Yb5Au3 (I4/mcm); r2SCAN; second-order elastic constant C11: 78.1 GPa; second-order elastic constant C12: 38.8 GPa; second-order elastic constant C13: 43.5 GPa; second-order elastic constant C33: 58.6 GPa; second-order elastic constant C44: 22.1 GPa; second-order elastic constant C66: 23.9 GPa